Simulation summary

Cd on the Si site in tetragonal Nb3Si2 (P4/mbm, #127) (1 in 12) was studied in r²SCAN+D3(BJ)-ATM, where its electronic density of states near the Fermi level (within about 0.4 eV) equals 0.499 states/eV per atom.
Within BEEF-vdW, orthorhombic Ru5Sc6 (Immm, #71) is found to have an E_form of -0.49 eV atom⁻¹.
Within HSE06, a neutral vacant In site (next to 4 P) in orthorhombic In4NP3 (Amm2, #38) (32-atom cell) is found to have a calculated occupied-unoccupied gap of 0.000 eV.
the tetragonal AlCuNb (1 0 0) surface (I4mm, #107) (8.6 Å film) was studied in MACE-MPA-0 (machine-learned potential), where its specific surface energy equals 1.89 J/m^2.
the monoclinic RhRuCa2O6 (1 1 0) surface (C2/m, #12) (5.9 Å film) was studied in SevenNet-0 (machine-learned potential), where its specific surface energy equals 1.10 J/m^2.
A neutral vacant F site (site 1 of 6) in a sheet of CaSb2F12 (30-atom cell) was studied in r2SCAN (remark: doubtful), where its valence band maximum below the vacuum level equals 8.32 eV.
Within LDA, Ta2Mo3 (P4/mmm) is found to have an electronic density of states near the Fermi level (within about 0.4 eV) of 0.622 states/eV per atom.
tetragonal Pd3MgCa2As4 (P-4m2, #115) was studied in PBEsol, where its electronic density of states near the Fermi level (within about 0.4 eV) equals 0.363 states/eV per atom.
Within r2SCAN, neutral Sc on the Sr site in tetragonal In3Sc2Sr (P4/mmm, #123) (24-atom cell) is found to have an electronic density of states near the Fermi level (within about 0.4 eV) of 0.690 states/eV per atom.
Within PBEsol, the (11-20) surface of Y4InSnC2 (P-6m2) (7.1 Å film) is found to have a calculated energy gap of 0.00 eV.
The (100) surface of Sr4BiTe2Br (I4/mmm) (9.9 Å film) was studied in PBEsol, where its calculated minimum direct band gap equals 0.969 eV.
Within r²SCAN+SOC, the monoclinic Zn4Ba3Ge2 (1 1 0) surface (C2/m, #12) (4.1 Å film) (remark: doubtful) is found to have an electronic density of states near the Fermi level (within about 0.2 eV) of 0.361 states/eV per atom.
A 2D slab of trigonal GaTeSiAs (P3m1, #156) (4 layers) was studied in vdW-DF-C09 (remark: doubtful), where its EA equals 4.96 eV.
the orthorhombic ordered ZnSe0.4Te0.6 (1 0 0) surface (Imm2, #44) (8.3 Å film) was studied in HSE06, where its valence band maximum below the vacuum level equals 5.97 eV.
Within PBEsol, a (010) surface slab of V2NiSe4 (about 8 Å thick) is found to have a unit cell dimension a of 6.068 Å, a lattice parameter b of 11.36 Å, a ⟨dNN⟩ of 2.354 Å and a vertical height h between the lowest and highest atoms of 7.283 Å.
Within HSE06, the hexagonal In3NiPt2La3 (10-10) surface (P-62m, #189) (19.7 Å film) is found to have an electronic density of states near the Fermi level (within about 0.2 eV) of 0.653 states/eV per atom.
A neutral vacant N site (site 3 of 6) in triclinic In7N6As (P1, #1) (28-atom cell) was studied in r2SCAN, where its electronic density of states near the Fermi level (within about 0.4 eV) equals 0.141 states/eV per atom.
the orthorhombic MgSi2O5 (0 0 1) surface (Cmcm, #63) (19.2 Å film) was studied in MS0, where its calculated minimum direct band gap equals 4.167 eV.
A neutral vacant Se site in cubic VAg3Se4 (P-43m, #215) (32-atom cell, from the pure elements) was studied in PBEsol, where its formation enthalpy equals 1.79 eV.
A neutral Sr vacancy in SrCuF4 (I4/mcm) (24-atom cell) was studied in LDA+U (remark: doubtful: the moment doesn't fit the electron count, so bands are partly filled on this k-mesh), where its M_tot per cell equals 0.887 μB and its maximum site-projected spin moment equals 0.650 μB.
Within PBEsol, neutral Nb on the Ti site in tetragonal AuNbTi (P4/nmm, #129) (24-atom cell) is found to have an electronic density of states near the Fermi level (within about 0.4 eV) of 0.868 states/eV per atom.
the trigonal Rh2Ru (11-20) surface (P-3m1, #164) (4.0 Å film) was studied in BLYP, where its electronic density of states near the Fermi level (within about 0.2 eV) equals 1.645 states/eV per atom.
Mn substituting for V (site 1 of 3) in Ti5V3Al2N6 (P3m1) (16.7% Mn) was studied in r²SCAN+rVV10 (remark: doubtful: the cells may be in different spin or electronic states, so their differences needn't come from the stated change), where its electronic density of states near the Fermi level (within about 0.4 eV) equals 0.458 states/eV per atom.
Within PBEsol, S substituting for B in Ba2Pt6BGe (R-3m) (1 in 4) is found to have a ΔE_sub of 0.37 eV.